DFT results

Formula  Space group  System  Functional  Remark  ⁶⁹Ga isotropic hyperfine coupling [MHz]  ⁶⁹Ga anisotropic hyperfine parameter b (A∥ = a + 2b) [MHz]
zinc-blende gallium(III) arsenide  -  Va(Ga) defect, charge -2, spin 1/2, about C3v symmetry, nucleus: Ga with 4 As at 2.45 to 2.48 Å, 2.45 Å from the atom with the most spin, mean of 3 alike  HSE06 hybrid DFT  sensitive to the k-mesh; the isotropic part lacks core polarization  -39.3  4.65
beta-gallia  -  Zn(Ga) defect, charge 0, spin 1/2, on the Ga site with 4 O at a mean 1.84 Å, about Cs symmetry, nucleus: Ga with 6 O at 1.93 to 2.14 Å, 4.7 Å from the atom with the most spin, mean of 2 alike  HSE06 hybrid DFT  the isotropic part lacks core polarization  -3.62  0.31
wurtzite gallium(III) nitride  -  Fe(Ga)–Hᵢ pair, charge 0, spin 2, about Cs symmetry, nucleus: Ga with 4 N at 1.93 to 1.96 Å, 2.75 Å from the atom with the most spin, mean of 2 alike  r²SCAN on HSE06 geometries  the isotropic part lacks core polarization; in a test radical the isotropic part was over 25% off the all-electron value  4.62  0.74
IGZO  P2/m  Pt(Ga) defect, Ga and Zn ordered in rows, charge 0, spin 1/2, about Cs symmetry, nucleus: Ga with 5 O at 1.88 to 2.14 Å, 5.46 Å from the atom with the most spin  HSE06 hybrid DFT  the isotropic part lacks core polarization  7.54  0.44
zinc-blende GaP  F-43m  vacancy of Ga, charge 0, spin 3/2, about Td symmetry, nucleus: Ga with 4 P at 2.36 Å, 5.95 Å from the atom with the most spin, mean of 12 alike  r²SCAN on HSE06 geometries  the isotropic part lacks core polarization; in a test radical the isotropic part was over 25% off the all-electron value  -0.86  0.08